DFT results

Formula  Case  Theory  Ground-state partial charge on Hf from Bader analysis [e]  Final-state Bader charge of Hf, including the core-hole charge [e]
hydroxylated monoclinic HfO2(-111) slab carrying 2.3 terminal OH groups, 2.3 bridging OH groups and 2.3 H2O molecules per square nanometer of surface  surface Hf atom (bonded to 6 O, and to O of the adsorbate; 2.0 Å below the adsorbate-free surface's top heavy atom) beside intact adsorbed iPrOH, at a coverage of 0.76/nm²  r2SCAN on r2SCAN+rVV10 geometries  2.67  2.82